Calculated properties

Pd2Na4O in #15 / DFT-PBEsol / resistivity ρ at 300 K: 27.9 μΩ-cm
Lu3Pb2Li3Te8 in #166 / r2SCAN+rVV10 / atomic volume: 30.4 Å3/atom
As2Se2O7 in #44 / HSE06+D3 / ΔE_f: -0.87 eV/atom
ordered CdIn3SnAs0.5P4.5 in #5 / r2SCAN+rVV10 / shear modulus μ: 32 GPa / Young's modulus: 84 GPa
In2CdGeP4 in #121, temperature: 300 / Boltzmann equation in PET-MAD, on a structure that the potential relaxed and DFT didn't / relative coherence contribution to the lattice thermal conductivity at 300 K (BTE, machine-learned potential): 0.29 % / four-phonon scattering rate normalized to the total rate for heat-carrying phonons at 300 K (BTE with MLP force constants): 15.1 % / phonon MFP at 50% of cumulative κ_L at 300 K from the Boltzmann transport equation with an MLIP: 390.0 nm / MLIP lattice thermal conductivity in the a direction at 300 K from the phonon BTE: 19.96 W/(m K) / κ_lat along the b axis at 300 K from the phonon Boltzmann equation with a machine-learned potential: 19.96 W/(m K) / c-axis lattice thermal conductivity at 300 K from the Boltzmann transport equation with a machine-learned potential: 18.16 W/(m K)
Pr8YGa in P4/mmm / DFT-r2SCAN / ΔE_f: -0.12 eV/atom
Mg5Ge2N6 in Pmma, temperature: 300 / Boltzmann equation in the hybrid HSE06 / κ_l,avg (HSE06, T = 300 K): 14.0 W/(m K) / LTC in the most thermally resistive direction at 300 K from the phonon Boltzmann equation at the HSE06 level: 7.23 W/(m K) / lattice thermal conductivity anisotropy ratio κ_max/κ_min at 300 K (BTE, HSE06): 3.80 / average fractional linewidth Γ/ω at T = 300 K from the HSE06 phonon BTE: 0.94 % / relative coherence contribution to the lattice thermal conductivity at 300 K (BTE, HSE06): 4.08 %
BiPbBaTlAsF5 in #160 / HSE06 with spin-orbit coupling / single-axis share of the spin texture at the conduction band minimum in HSE06: 50 % / HSE06 spin splitting at the conduction band minimum: 129 meV / HSE06 band-gap energy (SOC included): 0.65 eV / HSE06 share of the spin texture along one axis near the VBM: 50 % / HSE06 spin splitting at the valence band maximum: 17 meV / coefficient of the k-linear term in the valence-band-edge spin splitting calculated with HSE06: 0.40 eV Å
V3O4 in #139 / DFT-r2SCAN / ΔE_f: -2.48 eV/atom
marcasite iron ditelluride, temperature: 300, carriers: electrons, doping: 19 / DFT-r2SCAN / second-best-axis μ_n at 300 K computed with AMSET: 56 cm² V⁻¹ s⁻¹ / Fröhlich scattering fraction for electrons in the impurity-free crystal at 300 K: 93 % / polar optical phonon scattering rate of electrons in the pure crystal at 300 K: 19.1 per ps / μ_e (n = 10¹⁹ cm⁻³, 300 K, AMSET): 36 cm² V⁻¹ s⁻¹ / σ (AMSET, n_e = 10¹⁹ cm⁻³, T = 300 K): 57 S/cm / AMSET power factor at 300 K and optimal electron doping along the most favourable axis: 35.2 μW/(cm K²)
normal spinel magnesium thioindate / DFT-r2SCAN / K_0: 73 GPa
argentic oxide (AgO) in #15 / DFT-PBEsol / K_0: 75 GPa
YGe5 in #65 / DFT-r2SCAN / ΔE_f: -0.15 eV/atom
orthorhombic beta-lithium aluminium oxide / DFT-r2SCAN / ion-clamped dielectric constant (r²SCAN): 2.66
SnRb6I8 in #148 / DFT-HSE06 / calculated band gap E_g: 3.81 eV
SrSnS2 in Pm, wavelength: 580, thickness: 500, diameter: 5, bias: 0, gap: HSE06, bands: semilocal / HSE06, with r2SCAN's spin-orbit correction / calculated photodiode band gap: 0.93 eV